Simulation summary

Crystal & Symmetry & System & Method & Remark & Formation enthalpy [eV atom⁻¹] & observed \\
\hline
trigonal Al$_3$P$_2$As & P3m1, No. 156 & - & GGA-PBEsol & - & -0.52 & - \\
orthorhombic titanium tin selenide TiSnSe$_4$ & Pmn2$_1$, No. 31 & - & MACE-MPA-0 (machine-learned potential) & doubtful: it includes the strain energy of another functional's geometry & -0.68 & - \\
monoclinic tin germanide Sn$_2$Ge$_3$ & Cm, No. 8 & - & GGA-PBEsol & - & 0.03 & - \\
monoclinic Pb$_3$Ge$_8$Si$_3$ & Cm, No. 8 & - & AM05 & doubtful: it includes the strain energy of another functional's geometry & 0.19 & - \\
monoclinic Co$_2$GeSi & P2$_1$, No. 4 & - & GGA-PBEsol & doubtful: it includes the strain energy of another functional's geometry & -0.49 & - \\
tetragonal ZrCuSiP & P4/nmm, No. 129 & - & DFT-LDA & doubtful: it includes the strain energy of another functional's geometry & -0.82 & - \\
β-Ga$_2$O$_3$ & - & - & DFT-LDA & doubtful: it includes the strain energy of another functional's geometry & -2.14 & formation enthalpy = -1089.1 kJ/mol (β, monoclinic) \\
monoclinic In$_3$GaAsN$_3$ & Pm, No. 6 & - & PET-MAD-S 1.6 (machine-learned potential) & - & -0.05 & - \\
orthorhombic hafnium zirconium titanium nitride HfZrTiN$_3$ & Imm2, No. 44 & - & MACE-MPA-0 (machine-learned potential) & - & -1.75 & - \\
Pt2BiP3 & P21 & - & GGA-PBEsol & - & -0.46 & - \\
tetragonal yttrium titanium germanide YTiGe & P4/nmm, No. 129 & - & MACE-MPA-0 (machine-learned potential) & - & -0.72 & - \\
cubic Cs$_2$SiF$_6$ & Fm$\bar{3}$m, No. 225 & - & GGA-PBEsol & - & -3.18 & formation enthalpy = -2801 kJ/mol (298 K) \\
tetragonal intermetallic RhCuAl$_2$ & P4/mmm, No. 123 & - & GGA-PBEsol & - & -0.64 & - \\
rhombohedral NaLiTaNbS$_6$ & R3, No. 146 & - & DFT-LDA & doubtful: it includes the strain energy of another functional's geometry & -1.12 & - \\
ilmenite-type ZnSnO3 & R-3 & - & PBE+D3 & doubtful: it includes the strain energy of another functional's geometry & -1.51 & - \\
IrRh5 & C2/m & - & RPBE & doubtful: it includes the strain energy of another functional's geometry & -0.01 & - \\
Bi7As & R3m & - & PET-MAD-S 1.6 (machine-learned potential) & - & 0.01 & - \\
monoclinic In$_2$Ga$_4$Se$_3$S$_3$ & Cm, No. 8 & sheet, 1 ML & DFT-LDA & doubtful: it includes the strain energy of another functional's geometry & -0.55 & - \\
tetragonal SnPbSi$_2$Ge$_4$ & I$\bar{4}$, No. 82 & - & r2SCAN meta-GGA & - & 0.10 & - \\
tetragonal intermetallic RuIr & P4/mmm, No. 123 & - & GGA-PBEsol & doubtful: it includes the strain energy of another functional's geometry & -0.01 & - \\
monoclinic In$_2$TeSe & Cm, No. 8 & sheet, 1 ML & PBE+D3(BJ) & - & -0.30 & - \\
In$_2$TeS & - & sheet & LAK & doubtful: it includes the strain energy of another functional's geometry & -0.62 & - \\
rhombohedral Ti$_4$CN$_3$ & R$\bar{3}$m, No. 166 & - & GGA-PBEsol & - & -1.71 & - \\
monoclinic intermetallic Ag$_5$CuSn$_2$ & Pm, No. 6 & - & DFT-LDA & doubtful: it includes the strain energy of another functional's geometry & 0.04 & - \\